Calculated properties

Q: What does r²SCAN+rVV10 on rescaled rev-vdW-DF2 geometries give for a single Ti-for-Mo substitution in the uppermost atomic plane of Mo(110) (remark: the same calculation in rev-vdW-DF2 missed its lab check on pure metals)?
A: The substitution energy (Ti taken from solid Ti, Mo returned to solid Mo) is -1.03 eV and the segregation energy (from the like site 4.4 Å deep, negative if this site is favored) is -0.10 eV.

Q: What does BEEF-vdW on rescaled rev-vdW-DF2 geometries give for Zr in place of one Ru atom in the top plane of the Ru(0001) surface (remark: the same calculation in rev-vdW-DF2 missed its lab check on pure metals)?
A: The substitution energy (Zr taken from solid Zr, Ru returned to solid Ru) is -1.48 eV and the segregation energy (from the like site 4.2 Å deep, negative if this site is favored) is -1.15 eV.

Task: estimate the RPBE on rescaled rev-vdW-DF2 geometries result for a single Br-for-Rh substitution in the uppermost atomic plane of Rh(111) (optimized geometry has Br off its nominal site) (remark: the same calculation in rev-vdW-DF2 missed its lab check on pure metals; metastable, as the impurity lies lower away from the site).
Answer: substitution energy (Br taken from gaseous HBr minus ½ H2, Rh returned to solid Rh) 0.07 eV and segregation energy (from the like site 4.3 Å deep, negative if this site is favored) -3.61 eV

Q: What does rev-vdW-DF2 give for As in place of one Ni atom in the top plane of the ferromagnetic Ni(111) surface (remark: this method missed its lab check on pure metals)?
A: The substitution energy (As taken from gaseous AsH3 minus 3/2 H2, Ni returned to ferromagnetic solid Ni) is -2.46 eV and the segregation energy (from the like site 4.0 Å deep, negative if this site is favored) is -1.19 eV.